Formula  Space group  Method  Result
AcFeO3  Imma  r2SCAN+U shifted to the HSE06 gap  direct absorption onset at α = 1 μm⁻¹ 3.78 eV; calculated energy difference ΔE (absorption onset minus band gap) 0.09 eV; direct absorption onset at α = 10 μm⁻¹ 3.92 eV; α_dir(589 nm) 0.00 per μm; ideal solar cell efficiency η (thickness L = 0.5 μm, direct absorption) 0.3 %
Ca2Ni2Sn  C2/c  r2SCAN meta-GGA  average QTAIM atomic volume of Ca 14.4 Å³; average QTAIM atomic volume of Ni 21.8 Å³; average QTAIM atomic volume of Sn 30.9 Å³
triclinic Sr4Ca4Co5Fe3O24  #1  r2SCAN+U  density of states at the Fermi level 0.10 per eV per atom
monoclinic La4GeP2S  #10  r2SCAN+rVV10  nearest-neighbour La–P distance 3.00 Å; nearest-neighbour La–Ge distance 3.04 Å; nearest-neighbour La–S distance 3.04 Å
tetragonal Co2MnIn  #123  r2SCAN meta-GGA  unsigned quadrupole coupling constant (QCC) of Mn 11.4 MHz; position of the highest-frequency peak in the manganese NQR spectrum 3.41 MHz; main component V_zz of the EFG tensor at In -3.68 ×10²¹ V/m²; quadrupole asymmetry parameter for indium 0.00; unsigned quadrupole coupling constant (QCC) of In 68.8 MHz; position of the highest-frequency peak in the indium NQR spectrum 11.5 MHz
monoclinic C8H16FeN4Na2O4S2  #14  r2SCAN+rVV10  C44 11.8 GPa; C55 10.0 GPa; C66 17.9 GPa; C15 0.9 GPa; C25 2.7 GPa; C35 1.0 GPa
MnF2·2H2O  C2/m  r2SCAN+U+rVV10  CBM effective mass 0.52 m₀
Sr8Co3N8  C2/m  r2SCAN meta-GGA  largest sphere-integrated spin magnetisation 2.12 μB
C8H6IN3  Pna21  r2SCAN+rVV10  ⟨q_Bader⟩(C) 0.13 e; ⟨q_Bader⟩(H) 0.08 e; ⟨q_Bader⟩(N) -0.59 e; ⟨q_Bader⟩(I) 0.25 e
trigonal CsTlUBr6  #163  r2SCAN+U  E_hull 40 meV atom⁻¹; D_calc 4.21 g/cc
Ba3Ru2O7  I4/mmm  r2SCAN meta-GGA  imaginary part of the dielectric constant due to interband transitions at 0.5 eV 3.2; imaginary part of the dielectric constant due to interband transitions at 0.75 eV 8.5; imaginary part of the dielectric constant due to interband transitions at 1 eV 12; imaginary part of the dielectric constant due to interband transitions at 1.25 eV 1.3; imaginary part of the dielectric constant due to interband transitions at 1.5 eV 0.23; imaginary part of the dielectric constant due to interband transitions at 2 eV 0.38
monoclinic C6H6BrN5  #4  r2SCAN+rVV10  K/μ 2.85; compressional wave velocity 3.59 km s⁻¹; speed of sound (transverse waves) 1.76 km s⁻¹; Debye-averaged speed of sound 1.97 km s⁻¹; Θ_D 264 K; lower limit of lattice thermal conductivity 0.80 W m⁻¹ K⁻¹